DFT results

crystal & space group & case & functional & remark & result \\
\hline
LiNbO3-type ZnSnO3 & R3c & holes & r²SCAN + spin-orbit coupling & - & S at carrier concentration 1e+18 cm⁻³ and T = 600 K 827 μV K⁻¹; S at carrier concentration 1e+19 cm⁻³ and T = 600 K 629 μV K⁻¹; S at carrier concentration 1e+20 cm⁻³ and T = 600 K 431 μV K⁻¹; S at carrier concentration 1e+21 cm⁻³ and T = 600 K 236 μV K⁻¹ \\
monoclinic IrAsP & No. 14 & - & r²SCAN + spin-orbit coupling & The undoped crystal's own electrons and holes change the coefficient by 10 μV/K or more up to 10¹⁸ per cm³ at 900 K, and the second set's often at heavier doping and lower temperature too. Those values hang on the gap, and on giving electrons and holes the same relaxation time. r2SCAN usually makes a gap too narrow. HSE06 gives these bands a gap of 1.30 eV & S (undoped, 600 K) 433 μV K⁻¹; S (undoped, 900 K) 312 μV K⁻¹ \\